Simulation summary

DFT (PBEsol) predicts that AlCa2O6Ta (space group Fm-3m) has a bulk modulus B0 of 188 GPa. MACE-MPA-0 (machine-learned potential) gives FeO6Sr2Y (space group Fm-3m) (remark: not the ground state) a bulk modulus B0 of 116 GPa. DFT (PBEsol) gives LiO4RbZn3 (space group Cm) a bulk modulus B0 of 90 GPa. hybrid DFT (HSE06) gives BiFO3S (space group P21/m) a bulk modulus B0 of 40 GPa. DFT (PBEsol) predicts that AsGaHgS (space group R3m) has a bulk modulus B0 of 64 GPa. DFT (PBEsol) predicts that B2GaLuO6 (space group R-3) has a bulk modulus B0 of 177 GPa. DFT (PBEsol) gives CdMg2S4Zn (space group Cm) a bulk modulus B0 of 62 GPa. DFT (PBEsol) gives La2Ti2O7 (space group C2/m) a bulk modulus B0 of 94 GPa. PET-OMat-S (machine-learned potential) gives InTa3 (space group Pm-3n) a bulk modulus B0 of 174 GPa. DFT (PBEsol) gives ordered La3Zn0.5Cd1.5 (space group Amm2) a bulk modulus B0 of 37 GPa. hybrid DFT (HSE06) predicts that Ir2Mg2Y (space group I4/mmm) has a bulk modulus B0 of 104 GPa. DFT (PBEsol) gives NiRuSi2 (space group Cm) a bulk modulus B0 of 227 GPa. PET-MAD-S 1.6 (machine-learned potential) predicts that Mg2SSe4TeZn4 (space group Cm) has a bulk modulus B0 of 54 GPa. DFT (PBEsol) gives MgPt2Si2 (space group C2/m) a bulk modulus B0 of 147 GPa. EAM (force field) predicts that CoCu8 (space group I4/mmm) has a bulk modulus B0 of 134 GPa. DFT (PBEsol) gives Ca3SSe2 (space group Immm) a bulk modulus B0 of 55 GPa.